Calculated properties

Y₆NiRu in Pmc2₁, orthorhombic was studied in DFT-r2SCAN, where its electronic density of states at the Fermi level N(EF) equals 1.12 per eV per atom.
YbCd in Pm-3m was studied in DFT-r2SCAN, where its electronic density of states at the Fermi level N(EF) equals 1.05 per eV per atom.
Within r2SCAN+U, Sr₃ScV₂O₉ in P3̄m1, trigonal is found to have an electronic density of states at the Fermi level N(EF) of 0.17 per eV per atom.
Co₇Ni in Fm3̄m, cubic was studied in DFT-r2SCAN, where its electronic density of states at the Fermi level N(EF) equals 0.77 per eV per atom.
Ca3AuIn2 in P4/mmm was studied in DFT-r2SCAN, where its electronic density of states at the Fermi level N(EF) equals 0.55 per eV per atom.
zinc germanium arsenide (ZnGeAs₂) in P4̄m2, tetragonal was studied in DFT-r2SCAN, where its electronic density of states at the Fermi level N(EF) equals 0.024 per eV per atom.
Within DFT-r2SCAN, Ca2Zn16Al in R3m is found to have an electronic density of states at the Fermi level N(EF) of 0.23 per eV per atom.
Co3Ni2Pd in C2/m was studied in DFT-r2SCAN, where its electronic density of states at the Fermi level N(EF) equals 0.84 per eV per atom.